Calculated properties

At the PBE level, PbSiGe2 (Pmm2) (+1.5% uniaxial strain along [100]) shows an energy relative to the unstrained structure of 1.385 meV per atom and a σ (uniaxial, tension positive) of 1.063 GPa.